First-principles data

r2SCAN+D3(BJ)-ATM gives strontium aluminum niobate (Sr₂AlNbO₆) (Fm-3m, No. 225) a calculated widest gap near the Fermi level of 3.508 eV and a calculated gap between filled and empty levels of 3.508 eV.